DFT results

## Sc6Te3SeS2 (No. 12)
DFT-r2SCAN results
Fermi-level density of states g(E_F) in the presence of SOC: 0.39 per eV per atom

## LaAu2Al4 (No. 62)
DFT-r2SCAN results
Fermi-level density of states g(E_F) in the presence of SOC: 0.24 per eV per atom

## Hf2Zn2In (P4/mbm)
DFT-r2SCAN results
Fermi-level density of states g(E_F) in the presence of SOC: 0.46 per eV per atom

## Ba3RhBi (No. 221)
r2SCAN+rVV10 results
Fermi-level density of states g(E_F) in the presence of SOC: 0.21 per eV per atom

## RhBi4 (No. 125)
r2SCAN+rVV10 results
Fermi-level density of states g(E_F) in the presence of SOC: 0.41 per eV per atom

## La3Ag3Au2 (No. 189)
DFT-r2SCAN results
Fermi-level density of states g(E_F) in the presence of SOC: 0.72 per eV per atom

## AgIn4Sn4 (No. 121)
DFT-r2SCAN results
Fermi-level density of states g(E_F) in the presence of SOC: 0.50 per eV per atom

## Sr6In5Sn (No. 65)
DFT-r2SCAN results
Fermi-level density of states g(E_F) in the presence of SOC: 0.53 per eV per atom

## Y3Mg2RhPt2Zn (Amm2)
DFT-r2SCAN results
Fermi-level density of states g(E_F) in the presence of SOC: 0.56 per eV per atom
cohesive energy per atom with spin-orbit coupling (SOC): 4.53 eV/atom

## MgNiRhSb (No. 216)
DFT-r2SCAN results
Fermi-level density of states g(E_F) in the presence of SOC: 0.61 per eV per atom

## Ti6WAl5 (No. 65)
DFT-r2SCAN results
Fermi-level density of states g(E_F) in the presence of SOC: 0.86 per eV per atom
cohesive energy per atom with spin-orbit coupling (SOC): 4.80 eV/atom

## K3Pu2HfSe6 (No. 12)
r2SCAN+rVV10 results
Fermi-level density of states g(E_F) in the presence of SOC: 0.57 per eV per atom